crystal & space group & system & method & remark & result \\
\hline
Ti & P63/mmc & bound vacancy–argon pair, Ar at a site neighboring 12 Ti & DFT (r2SCAN) & - & Bader charge of Ar -0.38 e; Bader volume of Ar 18.3 Å³ \\
RuO2 & P42/mnm & Ar trapped at a vacancy of O, Ar next to 3 Ru and 9 O & DFT (r2SCAN) & run without spin, though r2SCAN would give the crystal moments & Bader charge of Ar 0.03 e; Bader volume of Ar 14.5 Å³ \\
SiN:H (Si-rich, amorphous, H content 13 at.%, model Si52N56H16) & - & one Ar atom, at one cell's bottleneck, in a ring of 6 Si and 4 N atoms, centred 1.04 Å from the nearest atom of the undisturbed glass, closest contact Ar to Si 2.35 Å, at the transition state & r2SCAN+rVV10 & the glass is a bond-switching model; bonds of the glass change & Bader charge of Ar -0.08 e; largest displacement of an atom of the glass 1.99 Å; strain energy of the glass 5.18 eV; strain energy that stays once the gas is removed 1.73 eV \\
glassy Ga2O3 & - & one Ar atom, site of lowest insertion energy in one supercell, nearest atom of the unperturbed glass 2.62 Å from its center, tightest contact Ar–O 2.85 Å, thermal motion neglected & r2SCAN+rVV10 & a learned potential made the glass & Bader charge of Ar -0.02 e; largest displacement of an atom of the glass 0.23 Å; strain energy of the glass 0.09 eV \\
one additional Ar atom incorporated in an amorphous MoN matrix & - & in one cell, at the most stable site, with nearby atoms N 2.65, N 2.68, N 2.74, Mo 2.77, Mo 2.84, Mo 2.85, N 2.94, Mo 2.97, N 3.00, Mo 3.23, Mo 3.25, Mo 3.32, Mo 3.33, Mo 3.43, Mo 3.46 Å away & DFT (r2SCAN) & a most stable site has a host atom moved to another place, and a lower one may have been missed; a learned potential made the glass & Bader charge of Ar -0.11 e; rough partial volume of Ar 22.8 Å³; change in the cell's magnetic moment on adding Ar 0.51 μB; largest displacement of a host atom (one of N) 1.86 Å \\
RuSi & Pm-3m & interstitial Ar, most stable site, Ar takes a site of Si and pushes that atom out, Ar next to 8 Ru and 7 Si, host Si displaced off the lattice sites & DFT (r2SCAN) & - & Bader charge of Ar -0.18 e; Bader volume of Ar 12.9 Å³ \\